According to HSE06 + SOC, n-type carriers in In2CdSiAs4 (space group I-42m) has a thermoelectric power at 900 K and a carrier density of 1e+18 cm⁻³ of -297 μV K⁻¹ and a thermoelectric power at 900 K and a carrier density of 1e+19 cm⁻³ of -132 μV K⁻¹.
At the HSE06 + SOC level, n-type carriers in ZnSrBaP2 (space group Cmc2_1) shows a thermoelectric power at 900 K and a carrier density of 1e+18 cm⁻³ of -552 μV K⁻¹, a thermoelectric power at 900 K and a carrier density of 1e+19 cm⁻³ of -356 μV K⁻¹, a thermoelectric power at 900 K and a carrier density of 1e+20 cm⁻³ of -176 μV K⁻¹ and a thermoelectric power at 900 K and a carrier density of 1e+21 cm⁻³ of -67 μV K⁻¹.
At the r2SCAN + SOC level, electrons in HgZnSe2 (space group P-4m2) (remark: The undoped crystal's own electrons and holes change the coefficient by 10 μV/K or more up to 10¹⁸ per cm³ at 600 K and up to 10¹⁸ at 900 K, and the second set's often at heavier doping and lower temperature too. Those values hang on the gap, and on giving electrons and holes the same relaxation time. r2SCAN usually makes a gap too narrow. HSE06 gives these bands a gap of 0.79 eV) shows a thermoelectric power at 900 K and a carrier density of 1e+18 cm⁻³ of -171 μV K⁻¹ and a thermoelectric power at 900 K and a carrier density of 1e+19 cm⁻³ of -127 μV K⁻¹.
According to HSE06 + SOC, electrons in C4H14CaN2O7 (space group P-1) has a thermoelectric power at 900 K and a carrier density of 1e+18 cm⁻³ of -730 μV K⁻¹, a thermoelectric power at 900 K and a carrier density of 1e+19 cm⁻³ of -532 μV K⁻¹, a thermoelectric power at 900 K and a carrier density of 1e+20 cm⁻³ of -333 μV K⁻¹ and a thermoelectric power at 900 K and a carrier density of 1e+21 cm⁻³ of -125 μV K⁻¹.
According to r2SCAN + SOC, holes in AlLiNa2P2 (space group Cmce) has a thermoelectric power at 900 K and a carrier density of 1e+18 cm⁻³ of 761 μV K⁻¹, a thermoelectric power at 900 K and a carrier density of 1e+19 cm⁻³ of 562 μV K⁻¹, a thermoelectric power at 900 K and a carrier density of 1e+20 cm⁻³ of 364 μV K⁻¹ and a thermoelectric power at 900 K and a carrier density of 1e+21 cm⁻³ of 169 μV K⁻¹.
According to HSE06 + SOC, holes in Zn(AsF6)2 (space group P-1) (remark: The holes are so heavy that they may hop rather than move in bands, which the calculation assumes) has a thermoelectric power at 900 K and a carrier density of 1e+18 cm⁻³ of 910 μV K⁻¹, a thermoelectric power at 900 K and a carrier density of 1e+19 cm⁻³ of 712 μV K⁻¹, a thermoelectric power at 900 K and a carrier density of 1e+20 cm⁻³ of 513 μV K⁻¹ and a thermoelectric power at 900 K and a carrier density of 1e+21 cm⁻³ of 315 μV K⁻¹.
According to r2SCAN + SOC, holes in Rh3DySi2 (space group P6/mmm) (remark: The undoped crystal's own electrons and holes change the coefficient by 10 μV/K or more up to 10²¹ per cm³ at 300 K, up to 10²¹ at 600 K and up to 10²¹ at 900 K, and the second set's often at heavier doping and lower temperature too. Those values, of which some even have their sign reversed, hang on the overlap, and on giving electrons and holes the same relaxation time) has a thermoelectric power at 900 K and a carrier density of 1e+18 cm⁻³ of -6 μV K⁻¹, a thermoelectric power at 900 K and a carrier density of 1e+19 cm⁻³ of -6 μV K⁻¹, a thermoelectric power at 900 K and a carrier density of 1e+20 cm⁻³ of -6 μV K⁻¹ and a thermoelectric power at 900 K and a carrier density of 1e+21 cm⁻³ of -3 μV K⁻¹.
According to r2SCAN + SOC, holes in Bi4Mg5Sr (space group P-3m1) (remark: The undoped crystal's own electrons and holes change the coefficient by 10 μV/K or more up to 10¹⁹ per cm³ at 300 K, up to 10²⁰ at 600 K and up to 10²⁰ at 900 K, and the second set's often at heavier doping and lower temperature too. Those values, of which some even have their sign reversed, hang on the gap, and on giving electrons and holes the same relaxation time. r2SCAN usually makes a gap too narrow. HSE06 gives these bands no gap) has a thermoelectric power at 900 K and a carrier density of 1e+18 cm⁻³ of -80 μV K⁻¹, a thermoelectric power at 900 K and a carrier density of 1e+19 cm⁻³ of -63 μV K⁻¹ and a thermoelectric power at 900 K and a carrier density of 1e+20 cm⁻³ of 80 μV K⁻¹.
At the HSE06 + SOC level, holes in CdMg5O6 (space group C2/m) shows a thermoelectric power at 900 K and a carrier density of 1e+18 cm⁻³ of 734 μV K⁻¹, a thermoelectric power at 900 K and a carrier density of 1e+19 cm⁻³ of 536 μV K⁻¹, a thermoelectric power at 900 K and a carrier density of 1e+20 cm⁻³ of 342 μV K⁻¹ and a thermoelectric power at 900 K and a carrier density of 1e+21 cm⁻³ of 172 μV K⁻¹.
At the HSE06 + SOC level, holes in In2GeS (space group I-42d) shows a thermoelectric power at 900 K and a carrier density of 1e+18 cm⁻³ of -68 μV K⁻¹, a thermoelectric power at 900 K and a carrier density of 1e+19 cm⁻³ of 547 μV K⁻¹, a thermoelectric power at 900 K and a carrier density of 1e+20 cm⁻³ of 386 μV K⁻¹ and a thermoelectric power at 900 K and a carrier density of 1e+21 cm⁻³ of 194 μV K⁻¹.
According to HSE06 + SOC, electrons in MgAl2Te4 (space group I-4) has a thermoelectric power at 900 K and a carrier density of 1e+18 cm⁻³ of -696 μV K⁻¹, a thermoelectric power at 900 K and a carrier density of 1e+19 cm⁻³ of -498 μV K⁻¹, a thermoelectric power at 900 K and a carrier density of 1e+20 cm⁻³ of -305 μV K⁻¹ and a thermoelectric power at 900 K and a carrier density of 1e+21 cm⁻³ of -139 μV K⁻¹.
At the r2SCAN + SOC level, holes in ZrScCuS4 (space group Imma) (remark: The undoped crystal's own electrons and holes change the coefficient by 10 μV/K or more up to 10¹⁹ per cm³ at 300 K, up to 10²⁰ at 600 K and up to 10²⁰ at 900 K, and the second set's often at heavier doping and lower temperature too. Those values, of which some even have their sign reversed, hang on the gap, and on giving electrons and holes the same relaxation time. r2SCAN usually makes a gap too narrow. HSE06 gives these bands a gap of 0.74 eV) shows a thermoelectric power at 900 K and a carrier density of 1e+18 cm⁻³ of -10 μV K⁻¹, a thermoelectric power at 900 K and a carrier density of 1e+19 cm⁻³ of 18 μV K⁻¹, a thermoelectric power at 900 K and a carrier density of 1e+20 cm⁻³ of 195 μV K⁻¹ and a thermoelectric power at 900 K and a carrier density of 1e+21 cm⁻³ of 127 μV K⁻¹.
At the r2SCAN + SOC level, holes in Ba8As5F (space group I-4) (remark: The undoped crystal's own electrons and holes change the coefficient by 10 μV/K or more up to 10¹⁸ per cm³ at 900 K, and the second set's often at heavier doping and lower temperature too. Those values hang on the gap, and on giving electrons and holes the same relaxation time. r2SCAN usually makes a gap too narrow. HSE06 gives these bands a gap of 1.40 eV) shows a thermoelectric power at 900 K and a carrier density of 1e+18 cm⁻³ of 620 μV K⁻¹, a thermoelectric power at 900 K and a carrier density of 1e+19 cm⁻³ of 497 μV K⁻¹, a thermoelectric power at 900 K and a carrier density of 1e+20 cm⁻³ of 302 μV K⁻¹ and a thermoelectric power at 900 K and a carrier density of 1e+21 cm⁻³ of 125 μV K⁻¹.
According to r2SCAN + SOC, n-type carriers in PtSrSi (space group P2_13) (remark: The undoped crystal's own electrons and holes change the coefficient by 10 μV/K or more up to 10²¹ per cm³ at 300 K, up to 10²¹ at 600 K and up to 10²¹ at 900 K, and the second set's often at heavier doping and lower temperature too. Those values, of which some even have their sign reversed, hang on the overlap, and on giving electrons and holes the same relaxation time. HSE06 gives these bands no gap) has a thermoelectric power at 900 K and a carrier density of 1e+18 cm⁻³ of 20 μV K⁻¹, a thermoelectric power at 900 K and a carrier density of 1e+19 cm⁻³ of 20 μV K⁻¹, a thermoelectric power at 900 K and a carrier density of 1e+20 cm⁻³ of 20 μV K⁻¹ and a thermoelectric power at 900 K and a carrier density of 1e+21 cm⁻³ of 19 μV K⁻¹.
At the HSE06 + SOC level, holes in AlGeTe3 (space group P-31m) shows a thermoelectric power at 900 K and a carrier density of 1e+18 cm⁻³ of 679 μV K⁻¹, a thermoelectric power at 900 K and a carrier density of 1e+19 cm⁻³ of 483 μV K⁻¹, a thermoelectric power at 900 K and a carrier density of 1e+20 cm⁻³ of 298 μV K⁻¹ and a thermoelectric power at 900 K and a carrier density of 1e+21 cm⁻³ of 152 μV K⁻¹.
According to HSE06 + SOC, holes in KGeON (space group Pca21) has a thermoelectric power at 900 K and a carrier density of 1e+18 cm⁻³ of 793 μV K⁻¹, a thermoelectric power at 900 K and a carrier density of 1e+19 cm⁻³ of 594 μV K⁻¹, a thermoelectric power at 900 K and a carrier density of 1e+20 cm⁻³ of 397 μV K⁻¹ and a thermoelectric power at 900 K and a carrier density of 1e+21 cm⁻³ of 205 μV K⁻¹.
According to r2SCAN + SOC, electrons in BiMgO2F (space group P4mm) has a thermoelectric power at 900 K and a carrier density of 1e+18 cm⁻³ of -540 μV K⁻¹, a thermoelectric power at 900 K and a carrier density of 1e+19 cm⁻³ of -342 μV K⁻¹ and a thermoelectric power at 900 K and a carrier density of 1e+20 cm⁻³ of -156 μV K⁻¹.
According to HSE06 + SOC, electrons in BaSr2O3 (space group P-3m1) has a thermoelectric power at 900 K and a carrier density of 1e+18 cm⁻³ of -665 μV K⁻¹, a thermoelectric power at 900 K and a carrier density of 1e+19 cm⁻³ of -467 μV K⁻¹, a thermoelectric power at 900 K and a carrier density of 1e+20 cm⁻³ of -272 μV K⁻¹ and a thermoelectric power at 900 K and a carrier density of 1e+21 cm⁻³ of -103 μV K⁻¹.
At the r2SCAN + SOC level, n-type carriers in MgSrBaAs2 (space group Cmc2_1) shows a thermoelectric power at 900 K and a carrier density of 1e+18 cm⁻³ of -553 μV K⁻¹, a thermoelectric power at 900 K and a carrier density of 1e+19 cm⁻³ of -358 μV K⁻¹, a thermoelectric power at 900 K and a carrier density of 1e+20 cm⁻³ of -179 μV K⁻¹ and a thermoelectric power at 900 K and a carrier density of 1e+21 cm⁻³ of -89 μV K⁻¹.
At the HSE06 + SOC level, n-type carriers in W3Se2S4 (space group P3m1) shows a thermoelectric power at 900 K and a carrier density of 1e+18 cm⁻³ of -626 μV K⁻¹, a thermoelectric power at 900 K and a carrier density of 1e+19 cm⁻³ of -445 μV K⁻¹, a thermoelectric power at 900 K and a carrier density of 1e+20 cm⁻³ of -252 μV K⁻¹ and a thermoelectric power at 900 K and a carrier density of 1e+21 cm⁻³ of -107 μV K⁻¹.
At the r2SCAN + SOC level, holes in zinc-blende ZnS (space group F-43m) shows a thermoelectric power at 900 K and a carrier density of 1e+18 cm⁻³ of 740 μV K⁻¹, a thermoelectric power at 900 K and a carrier density of 1e+19 cm⁻³ of 542 μV K⁻¹, a thermoelectric power at 900 K and a carrier density of 1e+20 cm⁻³ of 345 μV K⁻¹ and a thermoelectric power at 900 K and a carrier density of 1e+21 cm⁻³ of 162 μV K⁻¹.
At the HSE level, holes in Dy2O3 (space group Ia-3) shows a thermoelectric power at 900 K and a carrier density of 1e+18 cm⁻³ of 844 μV K⁻¹, a thermoelectric power at 900 K and a carrier density of 1e+19 cm⁻³ of 646 μV K⁻¹, a thermoelectric power at 900 K and a carrier density of 1e+20 cm⁻³ of 447 μV K⁻¹ and a thermoelectric power at 900 K and a carrier density of 1e+21 cm⁻³ of 249 μV K⁻¹.
According to r2SCAN + SOC, holes in AgSc(CO3)2 (space group C2/c) (remark: The holes are so heavy that they may hop rather than move in bands, which the calculation assumes) has a thermoelectric power at 900 K and a carrier density of 1e+18 cm⁻³ of 844 μV K⁻¹, a thermoelectric power at 900 K and a carrier density of 1e+19 cm⁻³ of 645 μV K⁻¹, a thermoelectric power at 900 K and a carrier density of 1e+20 cm⁻³ of 447 μV K⁻¹ and a thermoelectric power at 900 K and a carrier density of 1e+21 cm⁻³ of 246 μV K⁻¹.
At the HSE06 + SOC level, n-type carriers in Y2Se2S (space group Cmcm) shows a thermoelectric power at 900 K and a carrier density of 1e+18 cm⁻³ of -563 μV K⁻¹, a thermoelectric power at 900 K and a carrier density of 1e+19 cm⁻³ of -367 μV K⁻¹ and a thermoelectric power at 900 K and a carrier density of 1e+20 cm⁻³ of -181 μV K⁻¹.